Simulation summary

| compound | symmetry | theory | result |
|---|---|---|---|
| LiPaO3 | Pnma, #62 | r2SCAN shifted to the HSE06 gap | refractive index in the long-wavelength limit 2.22; ε_inf 4.94; real part of the complex refractive index at 589 nm 2.29; long-wavelength refractive-index anisotropy 0.106; refractive-index anisotropy at 589 nm 0.109; Abbe's number 24 |
| AuAlS2 | C2/c, #15 | r2SCAN shifted to the HSE06 gap | refractive index in the long-wavelength limit 2.74; ε_inf 7.52; real part of the complex refractive index at 589 nm 3.05; long-wavelength refractive-index anisotropy 0.364; refractive-index anisotropy at 589 nm 0.664; direct absorption onset at α = 1 μm⁻¹ 2.08 eV |
| Zr2CoIrAs2 | Pm, #6 | r2SCAN shifted to the HSE06 gap | refractive index in the long-wavelength limit 3.93; ε_inf 15.4; real part of the complex refractive index at 589 nm 4.88; long-wavelength refractive-index anisotropy 0.023; refractive-index anisotropy at 589 nm 0.177; direct absorption onset at α = 1 μm⁻¹ 1.87 eV |
| AgCu(SeO4)2 | P-1, #2 | r2SCAN shifted to the HSE06 gap | refractive index in the long-wavelength limit 2.15; ε_inf 4.60; real part of the complex refractive index at 589 nm 3.09; long-wavelength refractive-index anisotropy 0.346; refractive-index anisotropy at 589 nm 1.443; direct absorption onset at α = 1 μm⁻¹ 2.07 eV |
| RaTe2O6 | Cmcm, #63 | r2SCAN shifted to the HSE06 gap | refractive index in the long-wavelength limit 2.00; ε_inf 4.02; real part of the complex refractive index at 589 nm 2.05; long-wavelength refractive-index anisotropy 0.101; refractive-index anisotropy at 589 nm 0.117; Abbe's number 27 |
| ZnNiScO4 | C2/c, #15 | r2SCAN+U shifted to the HSE06 gap | refractive index in the long-wavelength limit 2.30; ε_inf 5.27; real part of the complex refractive index at 589 nm 2.70; long-wavelength refractive-index anisotropy 0.241; refractive-index anisotropy at 589 nm 0.212; direct absorption onset at α = 1 μm⁻¹ 2.21 eV |
| MnAl2I6Br2 | C2/m, #12 | r2SCAN+U+rVV10 shifted to the HSE06 gap | refractive index in the long-wavelength limit 1.97; ε_inf 3.88; real part of the complex refractive index at 589 nm 2.03; long-wavelength refractive-index anisotropy 0.064; refractive-index anisotropy at 589 nm 0.071; Abbe's number 22 |
| YCuTe2 | P-421m, #113 | r2SCAN+rVV10 shifted to the HSE06 gap | refractive index in the long-wavelength limit 3.11; ε_inf 9.67; real part of the complex refractive index at 589 nm 3.96; long-wavelength refractive-index anisotropy 0.135; refractive-index anisotropy at 589 nm 0.367; direct absorption onset at α = 1 μm⁻¹ 1.70 eV |
| CaAcTcN4 | P21/m | r2SCAN shifted to the HSE06 gap | refractive index in the long-wavelength limit 2.54; ε_inf 6.44; real part of the complex refractive index at 589 nm 2.72; long-wavelength refractive-index anisotropy 0.169; refractive-index anisotropy at 589 nm 0.220; direct absorption onset at α = 1 μm⁻¹ 3.03 eV |
| Tl2GeTeO6 | R3, #146 | r2SCAN+rVV10 shifted to the HSE06 gap | refractive index in the long-wavelength limit 2.08; ε_inf 4.33; real part of the complex refractive index at 589 nm 2.17; long-wavelength refractive-index anisotropy 0.022; refractive-index anisotropy at 589 nm 0.024; Abbe's number 16 |
| K4UO5 | P-1, #2 | r2SCAN shifted to the HSE06 gap | refractive index in the long-wavelength limit 1.76; ε_inf 3.11; real part of the complex refractive index at 589 nm 1.80; long-wavelength refractive-index anisotropy 0.054; refractive-index anisotropy at 589 nm 0.055; Abbe's number 31 |
| CsCuTiSe3 | P21/m, #11 | r2SCAN+rVV10 shifted to the HSE06 gap | refractive index in the long-wavelength limit 3.04; ε_inf 9.25; real part of the complex refractive index at 589 nm 3.31; long-wavelength refractive-index anisotropy 0.766; refractive-index anisotropy at 589 nm 0.827; direct absorption onset at α = 1 μm⁻¹ 0.87 eV |